initially bare Si<sub>0.5</sub>Ge<sub>0.5</sub>(100)-p(2×2) with buckled dimers after adsorption of 1.6 O per nm², removal of one surface atom as SiO(g), 1.23 nm^2 surface supercell by rev-vdW-DF2//r2SCAN+rVV10 (remark: not checked against measurements; a rebuilt layer, which a real surface needn't reach; an upper bound; one random arrangement of the alloy) → ΔE<sub>rem</sub> (minimum over sites found, any ligands supplied by the surface) 3.59 eV
initially clean Si(111)-(2×2) adatom–rest-atom surface after adsorption of 7.8 Br atoms per nm², removal of one surface atom as SiBr2(g), 1.53 nm^2 surface supercell by r2SCAN+rVV10 (remark: not checked against measurements; a rebuilt layer, which a real surface needn't reach; an upper bound) → ΔE<sub>rem</sub> (minimum over sites found, any ligands supplied by the surface) 3.95 eV
O adsorbed on clean NiAl(110), coverage 8.7 nm⁻², removal of one surface atom as NiO(g), 0.92 nm^2 surface supercell by RPBE//r2SCAN+rVV10 (remark: not checked against measurements; a rebuilt layer, which a real surface needn't reach; an upper bound) → ΔE<sub>rem</sub> (minimum over sites found, any ligands supplied by the surface) 7.59 eV
VN(100), starting from the clean surface, with 6.0 N per nm² each exchanged for 3 Cl, removal of one surface atom as VCl4(g), 0.67 nm^2 surface supercell by r2SCAN+rVV10 (remark: not checked against measurements; a rebuilt layer, which a real surface needn't reach; an upper bound; its electronic state is in doubt) → ΔE<sub>rem</sub> (minimum over sites found, any ligands supplied by the surface) 3.61 eV
O/Cl-Ge(111) (one Cl atop every surface Ge, 0.8 O per nm²), removal of one surface atom as GeO(g), 1.25 nm^2 surface supercell by rev-vdW-DF2//r2SCAN+rVV10 (remark: not checked against measurements; a rebuilt layer, which a real surface needn't reach; an upper bound) → ΔE<sub>rem</sub> (minimum over sites found, any ligands supplied by the surface) 2.43 eV
F adsorbed on clean HfN(100), coverage 14.7 nm⁻², removal of one surface atom as NF3(g), 0.81 nm^2 surface supercell by r2SCAN+rVV10 (remark: not checked against measurements; a rebuilt layer, which a real surface needn't reach; an upper bound; r2SCAN+rVV10's magnetism here may be an artefact) → ΔE<sub>rem</sub> (minimum over sites found, any ligands supplied by the surface) 15.05 eV
amorphous Si<sub>2</sub>N<sub>2</sub>O with NH<sub>2</sub> (1.7 nm⁻²), OH (3.4 nm⁻²) and NH (3.4 nm⁻²), after adsorption of HCl at 6.8 nm⁻², removal of one surface atom as H2O(g), 1.18 nm^2 surface supercell by HSE06//r2SCAN+rVV10 (remark: not checked against measurements; a rebuilt layer, which a real surface needn't reach; an upper bound; one patch of a glass that a learned potential made; the starting surface has a lower form) → ΔE<sub>rem</sub> (minimum over sites found, any ligands supplied by the surface) 1.55 eV
bare TiO<sub>2</sub>-terminated tetragonal SrTiO<sub>3</sub>(001) after adsorption of 5.0 HF per nm², removal of one surface atom as TiF4(g), 1.21 nm^2 surface supercell by RPBE//r2SCAN+rVV10 (remark: not checked against measurements; a rebuilt layer, which a real surface needn't reach; an upper bound) → ΔE<sub>rem</sub> (minimum over sites found, any ligands supplied by the surface) 3.39 eV